First-principles data

With HSE12+SOC, we obtain for CaAu<sub>2</sub>Si<sub>2</sub>(100) surface [I4/mmm, No. 139] (10.8 Å film) (remark: doubtful: it includes the strain energy of another functional's geometry) a surface energy of 1.03 J/m2.